Calculated properties

compound; space group; case; method; remark; result
methylated a-SiO2 (SiOCH model) with 2.8 Si-CH3 and 1.4 OH per nm²; -; "(2,4-dimethylpentadienyl)(ethylcyclopentadienyl)ruthenium adsorbed on a full inhibitor layer of butylphosphonic acid (bound by BuPO3H2 + OH* → PC4H10O3* + H2O; 0.7 per nm²), lateral cell area: 1.45 nm²"; r2SCAN+rVV10; "one patch of a glass that a learned potential made; the slab may have a lower form"; "shortest distance from the molecule's C to an inhibitor's H 2.15 Å; height of the precursor's Ru above the undisturbed layer's top heavy atom 1.0 Å; net Bader charge of the adsorbed molecule 0.03 e"
the gas-phase reaction AlH2(OiPr) → AlH3 + Me2CO; -; -; PBE0-D3(BJ); "not checked against measurements; the saddle lies below the separated products"; "activation enthalpy at 298 K (one step) 121.3 kJ/mol; activation entropy at 298 K and 1 bar (one step) -4 J/(mol K)"
gas-phase reaction BiH2(NMe2) → BiH3 + MeN=CH2; -; -; transition-state theory on ωB97M-V//PBE0-D3(BJ); not checked against measurements; "log10 of the high-pressure rate constant in s⁻¹ (200 °C) -16.3; log10 of the high-pressure rate constant in s⁻¹ (300 °C) -11.1; log10 of the high-pressure rate constant in s⁻¹ (400 °C) -7.4"
gaseous Sb(OH); -; name: hydroxoantimony; B2GP-PLYP-D3(BJ)//ωB97X-D3(BJ); not checked against measurements; "vertical ionization energy 8.00 eV; adiabatic ionization energy 7.92 eV; vertical electron affinity 0.89 eV; adiabatic electron affinity 1.00 eV; anion vertical detachment energy 1.05 eV"
the gas-phase dissociative electron attachment e⁻ + SiH2(SiMe3) → SiH(SiMe3) + H⁻; -; -; PBE0-D3(BJ)//ωB97X-D3(BJ); not checked against measurements; thermochemical threshold energy at 0 K 2.63 eV
zinc blende GaN co-doped with 25% Mg and 25% Hf on the cation sites; -; stress-free, Ga24Mg12Hf12N48 SQS supercell, one configuration; HSE06 on r2SCAN+rVV10 geometries; not checked against measurements; "highest filled level relative to the wurtzite phase's (aligned at the anions) -0.13 eV; lowest empty level relative to the wurtzite phase's (aligned at the anions) -0.34 eV"
amorphous multicomponent oxide with In, Ga and Zn cations in a mole ratio of 2:1:1; -; "O atom (bonded to 2 In and 1 Ga; 2.82 Å from the defect) at interstitial H (charge +1; as a hydroxyl; nearest metals In at 2.4 Å, In at 2.5 Å, Ga at 2.6 Å, In at 2.8 Å and In at 3.0 Å)"; HSE06 on r2SCAN geometries; "such values missed their lab check; a learned potential made the glass"; quadrupole coupling C_Q of ¹⁷O 5.01 MHz
ZrO2 in the tetragonal P42/nmc structure with Ga replacing 6.25% of the cations, charge-balanced by vacancies on 1.56% of the O sites; -; in-plane cell vectors of the polar phase's (001) plane scaled by +1% biaxial strain, own orientation of lowest energy, one special quasi-random Zr30Ga2O63 cell; LDA; not checked against measurements; mean optical permittivity 5.42
cubic (B1) Al0.67Sc0.33N with 12.5% Mg on the cation sublattice and 4.17% compensating vacancies on the N sublattice; -; stress-free, Al26Sc16Mg6N46 SQS supercell, one configuration; PBEsol; not checked against measurements; lattice constant a 4.259 Å
wurtzite InN; P63mc; interstitial Al, with chemical potentials relative to the elements of -3.06 eV for Al; r2SCAN with HSE06 band edges + a hydrogenic model with r2SCAN's band mass; "an unsure finite-size correction; a lower state may be missing; not checked against measurements"; "formation energy with Fermi level at valence band top (charge +2) 1.26 eV; formation energy with Fermi level at valence band top (charge +1) 1.92 eV; formation energy with Fermi level at valence band top (charge 0) 2.59 eV"
Si(100)-(2×1), with one H on each dimer atom; -; "reaction Si-H* + Ru(tmm)(CO)3 → Si-Ru(CO)3(tmm·H)* (Ru(tmm)(CO)3 = tricarbonyl(trimethylenemethane)ruthenium) at a full inhibitor layer of butylphosphonic acid (bound by BuPO3H2 + H* → PC4H10O3* + H2; 5.1 per nm²), 1.18 nm² cell, gas at 10 Pa"; transition-state theory on rev-vdW-DF2//r2SCAN+rVV10; "not checked against measurements; a surface atom is drawn up, over an unknown barrier; from a constrained structure, not a true saddle; its electronic state is in doubt; other bonds change too; the final products' energy is unknown; with estimated vibrations"; "log10 of the net rate per site in s⁻¹, ignoring competing reactions (150 °C) -63.8; log10 of the net rate per site in s⁻¹, ignoring competing reactions (250 °C) -51.5; log10 of the net rate per site in s⁻¹, ignoring competing reactions (350 °C) -43.1"
β-Si3N4(0001) surface with OH and NH densities of 6.0 and 6.0 nm⁻², respectively; -; MoOF4 adsorbed, lateral cell area: 1.50 nm²; transition-state theory on HSE06-D3(BJ)//r2SCAN+rVV10; "not checked against measurements; includes a surface proton's move; the slab has a lower form"; "Arrhenius activation energy of molecular desorption (250 °C) 1.05 eV; log10 of the rate constant of molecular desorption in s⁻¹ (150 °C) 4.7; log10 of the rate constant of molecular desorption in s⁻¹ (250 °C) 7.1; log10 of the rate constant of molecular desorption in s⁻¹ (350 °C) 8.7; log10 of the rate constant of molecular desorption in s⁻¹ (450 °C) 9.8"
polar orthorhombic HfO2 with Ti substituting for 6.25% of the cations; -; (001) film, -1% biaxial strain, Hf30Ti2O64 SQS cell, homogeneous polarization switching via the tetragonal phase; r2SCAN+rVV10; "this method missed its lab check; real films switch at far lower fields"; "intrinsic coercive field from the path's steepest slope (forward) 19.2 MV/cm; intrinsic coercive field from the path's steepest slope (backward) 19.9 MV/cm"
gas-phase dissociative ionization e⁻ + GaEtCl → GaCl + C2H5⁺ + 2 e⁻; -; -; r2SCAN-D4//ωB97X-D3(BJ); not checked against measurements; thermochemical threshold energy at 0 K 8.98 eV
zincblende SiGe; F-43m; Ge vacancy (V(Ge)), an ordered alloy, charge -2, spin 1, about D2d symmetry, nucleus: Si with 4 Ge at 2.40 to 2.44 Å, 4.24 Å from the atom with the most spin, mean of 4 alike; r2SCAN on HSE06 geometries; "a lower, rearranged state exists; the state is in doubt"; net spin on the atom (in its Voronoi cell) 0.041 electrons
clean molybdenum (110) surface; -; dicarbonyl(methylcyclopentadienyl)(nitrosyl)molybdenum adsorbed, lateral cell area: 1.12 nm²; r2SCAN+rVV10; the adsorbed molecule has a nearly broken bond; molecular adsorption energy (negative if bound) -6.82 eV